DFT results

amorphous In2O3, O atom (bonded to 4 In; 2.84 Å from the defect) at interstitial H (charge -1; as H on metal; nearest metals In at 1.8 Å, In at 2.0 Å, In at 3.1 Å, In at 3.4 Å and In at 3.4 Å); r2SCAN (remark: such values missed their lab check; a learned potential made the glass; usually not the lowest form at this charge; includes a lasting rearrangement of the glass); quadrupole coupling C_Q of ¹⁷O -0.81 MHz; field-gradient asymmetry η 0.40
amorphous indium-gallium oxide (2:1 In:Ga), O atom (bonded to 3 In and 1 Ga at 1.94 to 2.51 Å), defect-free, melt-quenched sample 1; HSE06 on r2SCAN geometries (remark: such values missed their lab check; a learned potential made the glass); quadrupole coupling C_Q of ¹⁷O -2.87 MHz
MgO in Fm-3m, interstitial Ni, in the lowest form on its migration path; HSE06 (remark: not checked against measurements); lowest principal value of the elastic dipole (positive if it expands the crystal) (charge 0) 13.7 eV; middle principal value of the elastic dipole (positive if it expands the crystal) (charge 0) 22.4 eV; highest principal value of the elastic dipole (positive if it expands the crystal) (charge 0) 36.6 eV
pristine TiN(100), MoCl5 adsorbed on a full inhibitor layer of thiophene (bound by thiophene → C4H3S* + ½ H2; 3.9 per nm²), less one molecule per cell,, surface cell area 1.78 nm²; rev-vdW-DF2//r2SCAN+rVV10 (remark: not checked against measurements; its electronic state is in doubt); molecular adsorption energy (negative if bound) -3.25 eV
gas-phase dissociative electron attachment e⁻ + MoCp(NO) → MoCp⁻ + NO; B2GP-PLYP-D3(BJ)//ωB97X-D3(BJ) (remark: not checked against measurements; a ground state's spin is unsure); thermochemical threshold energy at 0 K 2.30 eV
beta-silicon nitride, O_i, in the lowest-energy configuration along its migration path; HSE06 (remark: not checked against measurements); relaxation volume (charge 0) 2.6 Å³
amorphous 1:3:2 indium-gallium-zinc oxide, Zn atom (neighbours O at 2.01, 2.02, 2.06 and 2.23 Å; H at 1.78 Å; nearest metal In at 2.97 Å; 1.78 Å from the defect) at interstitial H (charge -1; as H on metal; nearest metals Zn at 1.8 Å, In at 1.9 Å, Ga at 2.7 Å, In at 3.2 Å and Ga at 3.2 Å); r2SCAN ΔSCF (remark: not checked against measurements; a learned potential made the glass; usually not the lowest form at this charge; without the cell's charged background, about 0.2 eV higher per unit of positive charge); core-level Zn 2p binding-energy shift (relative to its element's mean in the defect-free film) -0.38 eV
low quartz (silicon dioxide), B_Si-P_Si, charge 0, C1 symmetry, local vibrational mode: the 3rd highest of 6, mainly a stretch of O-P; r2SCAN; share of the mode's kinetic energy (on an O 1.46 Å from the defect's P) 0.45; share of the mode's kinetic energy (on the defect's P) 0.34; share of the mode's kinetic energy (on the defect's B) 0.06; share of the mode's kinetic energy (on an O 1.38 Å from the defect's B) 0.06; angle of the motion from the c axis (for the defect's P) 71 degrees
an O vacancy near the interface of Hf0.5Zr0.5O2/SiO2 on Si(001), 2.6 Å into the amorphous SiO2 from interface 3, the second interface of SiO2 with Hf0.5Zr0.5O2, at a site bonded to 1 Hf + 1 Si; HISS (remark: one site in one model; the same calculation in HSE06 missed its lab check); effective correlation energy U (charge +1) 0.10 eV
aqueous cleavage of the Si-N bond of SiCl(OH)2-NHSiH3 (a cluster model of nitride with leftover Cl) by water, associative pathway in pure water, 3 extra explicit H2O; ωB97M-V/C-PCM//B3LYP-D4 (remark: this method missed its lab check); Gibbs energy of the reactant complex relative to the separated reactants (25 °C) 7.9 kJ/mol; Gibbs energy of the first transition state relative to the separated reactants (Si-O forms, 25 °C) 38.6 kJ/mol; Gibbs energy of the first intermediate relative to the separated reactants (adduct, 25 °C) 23.9 kJ/mol; Gibbs energy of the second intermediate relative to the separated reactants (adduct, 25 °C) 60.5 kJ/mol; Gibbs energy of the third intermediate relative to the separated reactants (adduct, 25 °C) -9.2 kJ/mol; Gibbs energy of the fourth transition state relative to the separated reactants (Si-N breaks, 25 °C) 8.3 kJ/mol
H-covered Si(110), reaction SiHCl(g) + H* → SiH2Cl* (insertion in a surface bond) at a surface Si atom, 1.25 nm² cell; transition-state theory on ωB97M-V//r2SCAN+rVV10 (remark: not checked against measurements); log10 of the rate constant of crossing the barrier in s⁻¹ (from the adsorbed state, 800 °C) 11.3; log10 of the rate constant of crossing the barrier in s⁻¹ (from the adsorbed state, 1000 °C) 11.5
w-Al0.83Sc0.17N with mutually compensating cation and nitrogen vacancies (2.08% and 2.08% of the respective sublattices), σ = 0, single SQS configuration, Al39Sc8N47; HSE06 on r2SCAN+rVV10 geometries (remark: this method missed its lab check); calculated band gap (counting any defect levels) 2.06 eV
HfSiO4 in I41/amd, P on Si's site, net spin 0 μB at charge +1 and 1 μB at charge 0; HSE06 (remark: one charge is never the lowest (negative U)); mass-weighted displacement ΔQ between the charge states (+1/0) 3.56 amu^½ Å; largest displacement of an atom between the charge states (+1/0) 0.38 Å
the reaction Ni(CH2CHCH2)2(g) + 6 SiH2Cl2(g) → NiSi2(s) + 4 SiHCl3(g) + 2 CH3CHCH2(g) + 3 H2(g); ωB97M(2) with measured sublimation enthalpies and rev-vdW-DF2's formation energy of the solid (remark: the same calculation in ωB97M-V missed its lab check); reaction enthalpy at 298 K -2.08 eV
nickel monoaluminide (NiAl) in Pm-3m, cubic, sheared along [-1-11] on (112), cell otherwise free to relax; RPBE; true shear stress (at 21% shear strain) 5.18 GPa; true shear stress (at 24.5% shear strain) 5.78 GPa; true shear stress (at 28% shear strain) 6.25 GPa; true shear stress (at 31.5% shear strain) 6.81 GPa; true shear stress (at 35% shear strain) 7.06 GPa; true shear stress (at 38.5% shear strain) 7.34 GPa
YRh2Si in P63/mmc, r2SCAN structure; LAK; ballistic conductance per area (across the (0001) plane) 0.467 ×10¹⁵ S/m²; ballistic conductance per area (across the (10-10) plane) 0.156 ×10¹⁵ S/m²; ballistic conductance per area (across the (11-20) plane) 0.157 ×10¹⁵ S/m²; ballistic conductance per area (across the (10-11) plane) 0.212 ×10¹⁵ S/m²
non-crystalline Hf2Si2O5N2, reaction Hf-O + H2O → Hf-OH + H-O of one molecule with one Hf-O bond, for the bond with the lowest-lying transition state identified; PBE0-D3(BJ) on r2SCAN+rVV10 geometries (remark: barely checked against measurements; a learned potential made the glass; probably about 0.2 eV too low, to judge by coupled cluster on molecules; the search is unsure in glasses with a metal; the attacked bond doesn't fully break); activation barrier (from the molecule's lowest state beside the bond) 0.83 eV
gas-phase reaction BMe2(nPr) → BHMe2 + propene; PBE0-D3(BJ) (remark: not checked against measurements); reaction enthalpy at 298 K 138.1 kJ/mol; reaction entropy at 298 K and 1 bar 165 J/(mol K)
free pair of neutral zinc and barium atoms, ΔE = E_pair − ΣE_atom, lowest electronic state identified; scalar-relativistic LDA (remark: not checked against measurements); interaction energy (0.7 Å apart) 768.0 eV; interaction energy (0.8 Å apart) 459.4 eV; interaction energy (0.9 Å apart) 277.3 eV; interaction energy (1 Å apart) 172.5 eV; interaction energy (1.1 Å apart) 111.1 eV; interaction energy (1.2 Å apart) 73.66 eV
CCHCHCCCO(ads) → CCHCHCC(ads) + CO(ads) on Rh(211); harmonic transition-state theory on RPBE//rev-vdW-DF2; log10 of the forward rate constant in s⁻¹ (200 °C) 13.0; log10 of the forward rate constant in s⁻¹ (300 °C) 13.1; log10 of the forward rate constant in s⁻¹ (400 °C) 13.1; log10 of the backward rate constant in s⁻¹ (300 °C, per site at unit coverages) -1.2
free-standing (001) slab of tetragonal (P42/nmc) ZrO2 with 6 cation layers, indexed to lattice parameters 3.6, 3.6 and 5.2 Å, clean slab with relaxed in-plane lattice vectors, areas of the bulk-truncated slab; PBEsol on r2SCAN+rVV10 geometries (remark: not checked against measurements); energy of the crystal that it was cut from relative to the bulk monoclinic (P21/c) phase 78.7 meV per cation
gas-phase dissociation SiH2Me → SiHMe + H; CCSD(T)//ωB97X-D3(BJ) (remark: not checked against measurements); bond dissociation energy at 0 K 2.86 eV
one Pb atom on free-standing monolayer 1H-MoSe2 with one Se vacancy in the upper face, where it lands from above, in a periodic sheet of 80 atoms; HSE06+rVV10 on r2SCAN+rVV10 geometries; highest filled level relative to the vacuum (on the atom's side) -5.50 eV; lowest empty level relative to the vacuum (on the atom's side) -4.37 eV
Si–H bond-breaking reaction of SiGe with HF in aqueous media (cluster model: Si(GeH3)(OH)2–H), with 3 extra explicit water molecules and 1 M etchant, via an associative route; ωB97M-V/SMD//B3LYP-D4 (remark: this method missed its lab check); gas-phase electronic part of the Gibbs energy barrier at 25 °C -12.7 kJ/mol; continuum solvation part of the Gibbs energy barrier at 25 °C 25.6 kJ/mol; zero-point part of the Gibbs energy barrier at 25 °C 4.1 kJ/mol; thermal enthalpy part of the Gibbs energy barrier at 25 °C -1.9 kJ/mol; entropic (-TΔS) part of the Gibbs energy barrier at 25 °C 53.6 kJ/mol